Calculated properties

| Crystal | Space group | Method | Remark | Energy of formation [eV per atom] |
|---|---|---|---|---|
| orthorhombic Na2Pd3O4 | Immm, No. 71 | MS1 | doubtful: the cell isn't fully relaxed | -0.99 |
| HfSnS2 | R-3m | r2SCAN+SOC | - | -1.23 |
| rhombohedral Zn3Ga5 | R-3m, No. 166 | AM05 | doubtful: it includes the strain energy of another functional's geometry | 0.04 |
| TiCu2Si | F-43m | PBEsol | - | -0.23 |